Computed values

At the LAK on r2SCAN geometries level, a Zn atom (bonded to 4 O; 3.23 Å from the defect) at interstitial H (charge -1; as H on metal; nearest metals Zn at 1.6 Å, Zn at 1.8 Å, Zn at 3.1 Å, Zn at 3.2 Å and Ga at 3.3 Å) in amorphous Ga-Zn-O with Ga:Zn = 1:5 (remark: such values missed their lab check; a learned potential made the glass; usually not the lowest form at this charge) shows a nuclear quadrupole coupling constant C_Q of ⁶⁷Zn of -19.3 MHz. According to hybrid DFT (HSE06), Mo on Sr's site in cubic SrTiO3 [Pm-3m] (remark: less sure for a partly filled d or f shell; the host's gap is unsure) has a (2+/+) CTL above the VBM of 2.81 eV and a (2+/+) CTL below the CBM of 0.52 eV. According to DFT (r2SCAN), Ni-for-Cu substitution at the Σ5 (310)[001] STGB of θ-CuAl$_{2}$ (site of lowest segregation energy, one solute atom per 0.91 nm²) has a closest Ni-Al separation at the solute atom of 2.32 Å, a closest Ni-Cu separation at the solute atom of 2.37 Å, a Bader charge of solute Ni of -3.01 e and an atomic volume of the Ni solute (Voronoi) of 11.5 Å3. At the optB88-vdW on rev-vdW-DF2 geometries level, an ordered monolayer of the sulfonic acid C10H5F17O3S (R-SO3H → RSO3* + ½ H2, R = 1H,1H,2H,2H-perfluorodecyl) on pristine Al(111) (2.9 × 10¹⁴ molecules/cm², 1 per cell) (remark: not checked against measurements; noisy by about 0.05 eV) shows a bare-substrate work function of 4.20 eV.